DFT results

## Ga [#220], biaxially strained by +1% in the (111) plane, cell otherwise fixed
PET-OMAD-S (machine-learned potential) results
E_strain: -0.349 meV/atom
average in-plane stress (tensile positive): 0.995 GPa

## Re4As6S3 [#160], -1% strain applied along the [11-20] axis
MACE-MPA-0 (machine-learned potential) results
E_strain: 0.776 meV/atom
uniaxial stress σ (positive in tension): -1.290 GPa

## SnSi3C4 [P-43m], -3.6% uniaxial strain along [111]
DFT (LDA) results
E_strain: 21.23 meV/atom
uniaxial stress σ (positive in tension): -16.78 GPa

## gallium aluminum nitride (GaAl3N4) [#215], biaxial ε∥ = -1%, (001) plane
DFT-PBE results
E_strain: 1.936 meV/atom
average in-plane stress (tensile positive): -2.800 GPa

## C15 NbCo2 [Fd-3m], -1.5% biaxial strain in the (110) plane
PET-MAD-S 1.6 (machine-learned potential) results
E_strain: 7.049 meV/atom
average in-plane stress (tensile positive): -6.202 GPa

## Sb2Se2Te [#166], biaxially strained by +2% in the (0001) plane, cell otherwise fixed
PET-MAD-S 1.6+D3(BJ) (machine-learned potential) results
E_strain: 6.839 meV/atom
average in-plane stress (tensile positive): 1.834 GPa

## Ge3N4 [#159], biaxial ε∥ = +1.5%, (11-20) plane
CHGNet 0.3.0 (machine-learned potential) results
E_strain: 3.231 meV/atom
average in-plane stress (tensile positive): 2.661 GPa

## Ta2NbN3 [Imm2], +2.4% uniaxial strain along [001]
PET-OMat-S (machine-learned potential) results
E_strain: 10.88 meV/atom
uniaxial stress σ (positive in tension): 12.79 GPa

## Bi3SbTe6, 2D form, in-plane εxx = εyy = +0.8%
MS2 results
E_strain: 0.871 meV/atom
average in-plane stress (tensile positive): 0.576 N/m

## tungsten molybdenum sulfide (WMoS4), 2D form, in-plane uniaxial ε = +1%, ⊥ shortest lattice translation
DFT-PBEsol results
E_strain: 1.122 meV/atom
in-plane uniaxial stress (+ tensile, − compressive): 1.362 N/m

## Ga2TeSe [#156], biaxial ε∥ = +1.2%, (0001) plane
PBE+D3(BJ) results
E_strain: 1.925 meV/atom
average in-plane stress (tensile positive): 1.016 GPa

## Mg-La-Tl compound MgLaTl [#189], +0.8% strain applied along the [11-20] axis
DFT-PBEsol results
E_strain: 0.394 meV/atom
uniaxial stress σ (positive in tension): 0.541 GPa

## trigonal Se [P3221], -0.8% biaxial strain in the (10-10) plane
r2SCAN+D4 results
E_strain: 0.515 meV/atom
average in-plane stress (tensile positive): -0.363 GPa

## CuSe2O5 [C2/c], -1.5% biaxial strain in the (010) plane
SevenNet-0+D3(BJ) (machine-learned potential) results
remark: not the ground state
E_strain: 0.717 meV/atom
average in-plane stress (tensile positive): -0.581 GPa

## HfZrGe2O8 [I-4], -1% biaxial strain in the (001) plane
SevenNet-0 (machine-learned potential) results
E_strain: 2.841 meV/atom
average in-plane stress (tensile positive): -4.262 GPa

## argutite (GeO2), +4.5% shear, axes [100] and [001]
PET-MAD-S 1.6 (machine-learned potential) results
E_strain: 9.130 meV/atom
shear stress τ: 6.957 GPa

## potassium lanthanum hafnium oxide (KLaHf2O6) [#121], under uniaxial strain of +3% in the [001] direction, other dimensions fixed
MACE-MPA-0+D3(BJ) (machine-learned potential) results
E_strain: 11.51 meV/atom
uniaxial stress σ (positive in tension): 8.632 GPa

## titanium silicide (TiSi) [#65], +2% strain applied along the [100] axis
DFT-PBE results
remark: doubtful
E_strain: 1.507 meV/atom

## Ba4P2FCl [#12], biaxially strained by +1% in the (010) plane, cell otherwise fixed
PET-MAD-S 1.6 (machine-learned potential) results
E_strain: 1.328 meV/atom
average in-plane stress (tensile positive): 0.619 GPa

## lithium tantalum niobium oxide (Li2TaNbO6) [#148], +1% strain applied along the [1-100] axis
SevenNet-0 (machine-learned potential) results
E_strain: 0.603 meV/atom
uniaxial stress σ (positive in tension): 1.770 GPa

## scandium cadmium indium oxide (ScCdInO4) [#160], biaxial ε∥ = +0.8%, (0001) plane
AM05 results
E_strain: 1.402 meV/atom
average in-plane stress (tensile positive): 2.003 GPa

## In3GaPAs3 [#6], biaxial ε∥ = +2.4%, (100) plane
DFT-PBEsol results
E_strain: 7.183 meV/atom
average in-plane stress (tensile positive): 1.829 GPa

## gold cobalt arsenide (AuCoAs2) [#164], biaxial ε∥ = +1.5%, (10-10) plane
PET-MAD-S 1.6 (machine-learned potential) results
remark: doubtful: the cell's symmetry or starting geometry may have kept it from a lower structure
E_strain: -0.162 meV/atom

## ZrTa2C3 [P-3m1], +3.6% biaxial strain in the (0001) plane, other dimensions held
PET-OMat-S (machine-learned potential) results
E_strain: 57.65 meV/atom
average in-plane stress (tensile positive): 20.29 GPa

## ilmenite-type MnGeO3 [R-3], -3.6% uniaxial strain along [0001], other dimensions held
rigid-ion Morse (force field) results
E_strain: 11.80 meV/atom
uniaxial stress σ (positive in tension): -10.28 GPa

## terbium lanthanum telluride (TbLaTe6), 2D form, in-plane εxx = εyy = +1.6%
PET-OMat-S (machine-learned potential) results
E_strain: 6.404 meV/atom
average in-plane stress (tensile positive): 2.580 N/m

## Na3AsSe3 [#198], biaxial ε∥ = -1.2%, (001) plane
DFT-PBEsol results
E_strain: 1.213 meV/atom
average in-plane stress (tensile positive): -0.472 GPa

## lithium hafnium oxide (Li8HfO6) [#148], biaxially strained by +2% in the (0001) plane, cell otherwise fixed
PET-OMat-S (machine-learned potential) results
E_strain: 4.762 meV/atom
average in-plane stress (tensile positive): 4.070 GPa

## LaH2F [P6/mmm], -3% uniaxial strain along [11-20]
PW91 results
E_strain: 5.271 meV/atom
uniaxial stress σ (positive in tension): -3.025 GPa

## In6As5Sb [#6], +3% shear, axes [010] and [100]
DFT-r2SCAN results
E_strain: 2.366 meV/atom
shear stress τ: 0.867 GPa

## MgCdGe2P4 [#82], biaxial ε∥ = -2.4%, (001) plane
PET-OMat-S (machine-learned potential) results
E_strain: 7.775 meV/atom
average in-plane stress (tensile positive): -2.309 GPa

## gamma''-FeN, +0.8% strain applied along the [110] axis
PET-OMat-S (machine-learned potential) results
E_strain: 0.252 meV/atom
uniaxial stress σ (positive in tension): 1.234 GPa